Simulation summary

| compound | symmetry | case | method | remark | aggregate compressional wave velocity VP [km/s] | aggregate shear-wave velocity VS [km/s] | Debye temperature from elastic wave velocities [K] |
|---|---|---|---|---|---|---|---|
| TiCo4Cu | F-43m | - | MACE-MPA-0 (machine-learned potential) | - | 6.088 | 3.078 | 447.5 |
| Ir7In | Fm-3m, No. 225 | - | PET-OMAD-S (machine-learned potential) | - | 5.110 | 3.010 | 406.4 |
| Hf6WSi | Pm-3, No. 200 | - | SevenNet-0 (machine-learned potential) | - | 3.524 | 1.530 | 191.1 |
| WCo4Pt | F-43m, No. 216 | - | MACE-MPA-0 (machine-learned potential) | - | 5.422 | 2.811 | 408.2 |
| TaW2Cu | Fm-3m, No. 225 | - | EAM (force field) | - | 4.704 | 2.482 | 331.2 |
| BaNdPt4 | F-43m, No. 216 | - | MACE-MPA-0 (machine-learned potential) | - | 3.510 | 1.655 | 201.6 |
| Pt2CuAl | Cmmm | - | HSE06 | - | 4.685 | 2.390 | 332.2 |
| Fe2CdSi | P4/mmm, No. 123 | - | r2SCAN | doubtful: it relaxed to a cell whose proportions differ from the given one's by over 8% | 4.869 | 2.435 | 341.5 |
| FeMnPtAu5 | Pmm2, No. 25 | - | PBEsol | - | 3.612 | 1.481 | 198.9 |
| Ga3BP4 | I-42m, No. 121 | chemically ordered, I-42m | PET-OMAD-S (machine-learned potential) | - | 6.447 | 3.704 | 471.4 |
| Fr4AgBr3 | Cmmm, No. 65 | - | PBEsol | - | 1.819 | 0.962 | 86.87 |
| Sr2AgSb | Fm-3m, No. 225 | - | WC | - | 3.582 | 2.109 | 224.0 |
| ordered ZrRu2Sn0.25Ge0.75 | Pm-3m, No. 221 | - | PET-OMat-S (machine-learned potential) | - | 5.764 | 3.134 | 414.4 |
| NiAg | Pmma | - | PBEsol | - | 4.515 | 1.955 | 276.2 |
| RuAg7 | I4/mmm, No. 139 | - | PBEsol | - | 4.036 | 1.806 | 239.6 |
| Ni3Cd | I4/mmm, No. 139 | - | PBEsol | - | 4.999 | 2.307 | 334.6 |